We ran r²SCAN on the (001) surface of HfTi4C5 in No. 87 (8.7 Å film) and found that its surface energy γ is 1.79 J/m^2.
When the (010) surface of IrSb2 in No. 14 (6.6 Å film) is calculated with SCAN+rVV10 (remark: doubtful: it includes the strain energy of another functional's geometry), the surface energy γ is 1.34 J/m^2.
We ran rSCAN on the (0001) surface of hcp Hf (12.5 Å film) (remark: doubtful: it includes the strain energy of another functional's geometry) and found that its surface energy γ is 1.90 J/m^2.
We ran SOGGA on the (001) surface of PtCu4 in I4/m (5.5 Å film) and found that its surface energy γ is 2.02 J/m^2.
We ran BEEF-vdW on the (11-20) surface of Hf2S in P63/mmc (5.0 Å film) (remark: doubtful: it includes the strain energy of another functional's geometry) and found that its surface energy γ is 1.89 J/m^2.
When the (101) surface of Lu2BiO2 in No. 139 (3.6 Å film) is calculated with r2SCAN+D3(BJ)-ATM, the surface energy γ is 1.05 J/m^2.
When the (101) surface of IrPtSn4 in No. 123 (14.8 Å film) is calculated with PET-MAD-S 1.6 (machine-learned potential), the surface energy γ is 0.79 J/m^2.
We ran r²SCAN on the (0001) surface of RhAl3 in P63/mmc (11.6 Å film) and found that its surface energy γ is 1.52 J/m^2.